Computed values

[PBEsol on HSE06 geometries] carbon (C) (space group Fd-3m, no. 227), V(C) center, charge +1, spin 1/2, about C2v symmetry, nucleus: C with 4 C at 1.53 to 1.55 Å, 2.42 Å from the atom with the most spin, mean of 2 alike: isotropic HFCC for ¹³C = 21.7 MHz, ¹³C anisotropic hyperfine parameter b (A∥ = a + 2b) = 3.76 MHz, Voronoi atomic spin population ρ = 0.028 electrons
[r2SCAN-D4//rev-vdW-DF2] solid Sn(C7H5O2)2 (C7H5O2 has SMILES O=c1cccccc1[O-]), crystalline molecular solid, P-1 symmetry, primitive-cell Z = 2 (remark: the same calculation in rev-vdW-DF2 missed its lab check on differences between like compounds): vibrationless sublimation energy Δ_subE at 0 K = 136.5 kJ/mol, sublimation enthalpy at 298 K from the static energy with a −2RT correction = 131.6 kJ/mol, D4 contribution to ΔE_sub (static) = 78.3 kJ/mol
[r2SCAN] interstitial F segregated to the B20 CoSi(001)/TiN(111) interface with N termination of the TiN, lowest-energy site, one solute atom per 1.15 nm², 6:15 surface unit cell match, twist angle 0°, TiN strain 1.5% and -2.4% (remark: an idealized interface, with no sites tried inside the TiN; may not be fully relaxed; the host has moments that may be an artifact; the interface was relaxed in a higher electronic state): d_min(F-Si) at the F solute = 1.88 Å, d_min(F-Co) at the F solute = 2.13 Å, d_min(F-N) at the F solute = 2.39 Å, Bader charge of the F solute = -0.85 e, on-site moment of the F solute by Hirshfeld population analysis = 0.01 Bohr magnetons, Voronoi cell volume of the F solute = 10.2 Å3
[RPBE] SiH4 adsorbed on bare RuAl(110), coverage 1.00 per nm², reacted: split into SiH2 (on Ru) and 2 × H (on Ru), 2 Si-H bonds opened: shortest Si-Ru bond length between adsorbate and surface = 2.43 Å
[r2SCAN+rVV10] slab model of the orthorhombic Pca21 HfO2 (110) surface (free-standing, 16 cation layers), polar axis along c, clean surfaces (remark: not checked against measurements): average net cation charge from Bader analysis in cation layer 7 from the surface, mean of both surfaces = 2.66 e, average net cation charge from Bader analysis in cation layer 8 from the surface, mean of both surfaces = 2.66 e
[RPBE on rescaled r2SCAN geometries] cobalt monosilicide (CoSi) (space group P2_13, no. 198), isolated [111] wire in vacuum, 0.42 nm in diameter,, 10 atoms per unit cell, composition Co5Si5 (remark: this method missed its lab check on elements' work functions; partly reconstructed from the ideal cut): work function = 4.52 eV
[HSE06 on r2SCAN geometries] amorphous InGaZnO4 of low density (5.24 g/cm³), interstitial H (charge 0; as H on metal; nearest metals Zn at 1.8 Å, In at 2.4 Å, Zn at 2.6 Å, In at 2.7 Å and Zn at 2.8 Å) (remark: not checked against measurements; a learned potential made the glass; the structure isn't a minimum in HSE06; this form is never the stable one in HSE06): standard deviation of the full EPR spectrum due to In, Ga and H hyperfine splittings = 20.1 mT, standard deviation σ of the entire In, Ga and H hyperfine pattern in ESR after removing the nucleus with the largest contribution = 12.2 mT, spin participation number divided by the number of atoms in the cell (N ≈ 170) = 0.034
[r2SCAN+rVV10] MoO2Cl2 on clean InP(110), undissociated, 0.68 molecules/nm²: surface distortion energy = 0.54 eV, distortion energy of the adsorbate, E_dist,ads = 1.53 eV, adsorbate-surface interaction energy relative to the deformed fragments = -3.67 eV, nonlocal dispersion component of E_ads = -0.38 eV, adsorption ΔZPE = 0.01 eV, highest normal-mode wavenumber of the adsorbate in the harmonic approximation = 912 1/cm